Calculated properties

CaNi2As2 (space group I4/mmm), element: Ni
functional: PBEsol, harmonic
lowest Γ-point optical phonon frequency (PBEsol, negative if imaginary): 38 1/cm
GGA-PBEsol frequency of the top Gamma-point phonon excluding the LO shift: 252 1/cm
lowest phonon frequency at cell-doubling q-points (PBEsol, negative if imaginary): 45 1/cm
most negative imaginary-mode wavenumber calculated with the PBEsol functional (0 if none): 0 1/cm
maximum phonon frequency (PBEsol): 254 1/cm
⟨ω_ph⟩ from PBEsol: 168 1/cm

Na3Co2AlO6 (space group C2/m)
functional: PBEsol, harmonic
lowest Γ-point optical phonon frequency (PBEsol, negative if imaginary): 196 1/cm
GGA-PBEsol frequency of the top Gamma-point phonon excluding the LO shift: 597 1/cm
lowest phonon frequency at cell-doubling q-points (PBEsol, negative if imaginary): 96 1/cm
most negative imaginary-mode wavenumber calculated with the PBEsol functional (0 if none): 0 1/cm
maximum phonon frequency (PBEsol): 652 1/cm
⟨ω_ph⟩ from PBEsol: 390 1/cm

Be2As2O7 (space group Pm)
functional: PBEsol, harmonic
lowest Γ-point optical phonon frequency (PBEsol, negative if imaginary): 87 1/cm
GGA-PBEsol frequency of the top Gamma-point phonon excluding the LO shift: 1051 1/cm
lowest phonon frequency at cell-doubling q-points (PBEsol, negative if imaginary): 38 1/cm
most negative imaginary-mode wavenumber calculated with the PBEsol functional (0 if none): 0 1/cm
maximum phonon frequency (PBEsol): 1087 1/cm
⟨ω_ph⟩ from PBEsol: 489 1/cm

BaAgCuS2 (space group I-4m2), element: Cu
functional: PBEsol, harmonic
lowest Γ-point optical phonon frequency (PBEsol, negative if imaginary): -50 1/cm
GGA-PBEsol frequency of the top Gamma-point phonon excluding the LO shift: 279 1/cm
lowest phonon frequency at cell-doubling q-points (PBEsol, negative if imaginary): -60 1/cm
most negative imaginary-mode wavenumber calculated with the PBEsol functional (0 if none): -60 1/cm
maximum phonon frequency (PBEsol): 289 1/cm